First-principles data

formula	symmetry	case	method	threshold energy for strong absorption (10 per micrometer) [eV]	reflectance (589 nm) [%]	refractive index at 589 nm	imaginary refractive index (589 nm)	refractive index at 193 nm	imaginary refractive index (193 nm)
InGa4AlAs6	No. 25	-	HSE06 hybrid DFT	2.551	31.73	3.567	0.209	1.822	2.592
ordered Ba0.5Ca0.5Al2O4	No. 6	-1.5% (100) biaxial strain	r2SCAN meta-GGA	5.904	8.427	1.818	0.000	2.132	0.255
CuCNSe	No. 186	constrained to the CuCNS lattice	r2SCAN meta-GGA	3.258	19.14	2.556	0.000	1.490	0.986
ordered Cd0.75Hg0.25S	No. 160	+1% (11-20) biaxial strain	r2SCAN meta-GGA	2.590	19.85	2.571	0.279	2.237	1.720